Calculated properties

crystal, case, method, remark, result
clean c-TaN(100) with a distorted structure, "O atom (bonded to N, and to Ta of the surface) of intact adsorbed NO, coverage 0.65 per nm²", r2SCAN+rVV10, "the thin slab distorts; the surface is metastable, as it has a lower form; a bond of the surface opens", bond length O-N 1.36 Å; bond length O-Ta (to the surface) 1.99 Å; height above the adsorbate-free surface's top heavy atom 1.7 Å
clean Ir(111) surface, "O atom (bonded to N) of intact adsorbed Co(CO)3(NO), coverage 0.98 per nm²", r2SCAN+rVV10, "at best metastable, as a reacted form is lower", bond length O-N 1.14 Å; height above the adsorbate-free surface's top heavy atom 5.0 Å